Computed values

Calculations on tetragonal Al₂InP₂As (I-4m2, No. 119) with PBEsol yield an elastic constant C13 of 57.68 GPa, an elastic constant C33 of 108.2 GPa, an elastic constant C44 of 50.51 GPa, a Poisson's ratio (Hill average) of 0.280, a Vickers hardness (empirical estimate) of 5.846 GPa and a longitudinal speed of sound in a polycrystal of 5.845 km/s.

With PBEsol, we obtain for trigonal InGaAlP₃ (indium gallium aluminum phosphide) (P3m1, No. 156) an elastic constant C13 of 42.22 GPa, an elastic constant C33 of 157.0 GPa, an elastic constant C44 of 36.94 GPa, a Poisson's ratio (Hill average) of 0.272, a Vickers hardness (empirical estimate) of 6.346 GPa and a longitudinal speed of sound in a polycrystal of 5.905 km/s.

Calculations on rhombohedral CuGePTe (R3m, No. 160) with PBEsol yield an elastic constant C13 of 47.72 GPa, an elastic constant C33 of 120.3 GPa, an elastic constant C44 of 28.40 GPa and a Poisson's ratio (Hill average) of 0.399.

Calculations on tetragonal Ag₃Pt intermetallic (I4/mmm, No. 139) with PBEsol yield an elastic constant C13 of 139.9 GPa, an elastic constant C33 of 181.3 GPa, an elastic constant C44 of 69.23 GPa, a Drude plasma energy (mean over directions) of 6.553 eV, a Drude plasma energy (in the basal plane) of 6.482 eV and a Drude plasma energy (along c) of 6.694 eV.

With PBEsol, we obtain for tetragonal Ti₂TaIn intermetallic (P4/mmm, No. 123) an elastic constant C13 of 96.61 GPa, an elastic constant C33 of 165.7 GPa, an elastic constant C44 of 87.67 GPa, a Drude plasma energy (mean over directions) of 4.389 eV, a Drude plasma energy (in the basal plane) of 4.873 eV and a Drude plasma energy (along c) of 3.208 eV.

With HSE06, we obtain for Ti2HfBi (P4/mmm) an elastic constant C13 of 75.12 GPa, an elastic constant C33 of 191.9 GPa, an elastic constant C44 of 84.73 GPa and a Poisson's ratio (Hill average) of 0.285.

Calculations on MgB2GeO6 (R-3) with LDA yield an elastic constant C13 of 81.34 GPa, an elastic constant C33 of 237.1 GPa, an elastic constant C44 of 78.79 GPa, a Poisson's ratio (Hill average) of 0.245, a longitudinal speed of sound in a polycrystal of 8.683 km/s and a transverse speed of sound in a polycrystal of 5.048 km/s.

With PBEsol, we obtain for tetragonal MgPb₄TeSe₄ (I4/m, No. 87) an elastic constant C13 of 12.80 GPa, an elastic constant C33 of 124.0 GPa, an elastic constant C44 of 14.53 GPa, a Poisson's ratio (Hill average) of 0.276, a longitudinal speed of sound in a polycrystal of 3.289 km/s and a transverse speed of sound in a polycrystal of 1.829 km/s.